Calculated properties

1. O-vacancy defect in an a-In-Zn-O film composition of In:Zn = 1:2 (atomic), 23 sampled sites that can trap electrons, Fermi level at the conduction band minimum: HSE06 (relaxed in HSE06) (remark: a learned potential made the glass; not checked against measurements) share of sites most stable in charge state 0 17 %